Calculated properties

silver scandium thallium sulfide (Ag2ScTlS4) (space group I-4); DFT (r2SCAN); ρ: 4.946 g/cm3; average nearest-neighbor distance: 2.495 angstrom; length of lattice vector a: 5.869 angstrom; length of lattice vector c: 11.57 angstrom; mean distance d_avg of the 4 nearest atoms from the Sc site: 2.460 angstrom
Ni2GeO4 (space group Fd-3m), -1.5% uniaxial strain along [110]; hybrid DFT (HSE06); ρ: 6.094 g/cm3; average nearest-neighbor distance: 1.852 angstrom; minimum distance from Ge to its nearest neighbors: 1.771 angstrom; largest Ge–ligand distance in the first coordination shell: 1.774 angstrom; mean transverse strain ε_trans: 0.451 %
MgZn3W4S16 (space group C2); DFT (r2SCAN); ρ: 4.635 g/cm3; average nearest-neighbor distance: 2.305 angstrom; length of lattice vector a: 11.77 angstrom; b-axis lattice constant: 15.60 angstrom; length of lattice vector c: 7.065 angstrom; β (conventional cell): 125.8 deg
C8H7SbO2 (space group P21); r2SCAN+D3(BJ); ρ: 2.018 g/cm3; average nearest-neighbor distance: 1.209 angstrom; length of lattice vector a: 4.472 angstrom; b-axis lattice constant: 7.763 angstrom; length of lattice vector c: 12.18 angstrom; β (conventional cell): 91.15 deg
MgHg5Se6 (space group R32); DFT (r2SCAN); ρ: 7.172 g/cm3; average nearest-neighbor distance: 2.620 angstrom; length of lattice vector a: 7.807 angstrom; length of lattice vector c: 19.75 angstrom; mean distance d_avg of the 5 nearest atoms from the Hg site: 2.932 angstrom
Mg2YAsO6 (space group R3), R3 order with 23% unlike pairs; hybrid DFT (HSE06); ρ: 4.824 g/cm3; average nearest-neighbor distance: 1.915 angstrom; length of lattice vector a: 5.196 angstrom; length of lattice vector c: 27.24 angstrom
intermetallic TbYIn2Al4 (space group P4/mmm); DFT (PBEsol); ρ: 5.969 g/cm3; average nearest-neighbor distance: 3.050 angstrom; length of lattice vector a: 4.362 angstrom; length of lattice vector c: 8.558 angstrom; mean distance d_avg of the 12 nearest atoms from the Tb site: 3.058 angstrom
Li4OS5Si2 (space group Cm); hybrid DFT (HSE06); ρ: 2.001 g/cm3; average nearest-neighbor distance: 2.088 angstrom; length of lattice vector a: 6.562 angstrom; b-axis lattice constant: 11.36 angstrom; length of lattice vector c: 6.544 angstrom; β (conventional cell): 117.7 deg
intermetallic Pu2Ni (space group P-62m); DFT (PBEsol) (remark: not the ground state); ρ: 15.07 g/cm3; average nearest-neighbor distance: 2.800 angstrom; length of lattice vector a: 7.290 angstrom; length of lattice vector c: 3.928 angstrom
NaCuIn2Se4 (space group Aem2); DFT (r2SCAN); ρ: 4.770 g/cm3; average nearest-neighbor distance: 2.499 angstrom; length of lattice vector a: 8.554 angstrom; b-axis lattice constant: 8.421 angstrom; length of lattice vector c: 12.22 angstrom
AgAsPdSbSr (space group P4/nmm); DFT (r2SCAN); ρ: 7.165 g/cm3; average nearest-neighbor distance: 2.821 angstrom; length of lattice vector a: 4.710 angstrom; length of lattice vector c: 10.42 angstrom; mean distance d_avg of the 5 nearest atoms from the Ag site: 2.662 angstrom
Cs2Zn2SbP (space group P-6m2), P-6m2 order with 50% unlike pairs; DFT (r2SCAN); ρ: 4.687 g/cm3; average nearest-neighbor distance: 2.892 angstrom; length of lattice vector a: 8.675 angstrom; length of lattice vector c: 11.94 angstrom
Li3Y3AgCuZn (space group P-6); DFT (r2SCAN); ρ: 4.513 g/cm3; average nearest-neighbor distance: 2.817 angstrom; length of lattice vector a: 7.173 angstrom; length of lattice vector c: 4.331 angstrom; mean distance d_avg of the 12 nearest atoms from the Li site: 3.082 angstrom
Ni5In2Pb (space group I4/mmm); DFT (r2SCAN); ρ: 10.52 g/cm3; average nearest-neighbor distance: 2.658 angstrom; length of lattice vector a: 6.290 angstrom; length of lattice vector c: 5.827 angstrom; mean distance d_avg of the 14 nearest atoms from the Pb site: 2.834 angstrom
yttrium germanide (YGe) (space group F-43m); DFT (r2SCAN); ρ: 3.880 g/cm3; average nearest-neighbor distance: 2.821 angstrom; length of lattice vector a: 6.515 angstrom; smallest separation between any yttrium atom and another atom: 2.821 angstrom
Cd4Mg2SeTe5 (space group Cm); DFT (r2SCAN); ρ: 5.023 g/cm3; average nearest-neighbor distance: 2.757 angstrom; length of lattice vector a: 15.11 angstrom; b-axis lattice constant: 4.566 angstrom; length of lattice vector c: 12.86 angstrom; β (conventional cell): 115.1 deg